Simulation summary

r2SCAN gives tetragonal Nb₃P (space group I4̄) an enthalpy of formation of -0.70 eV per atom.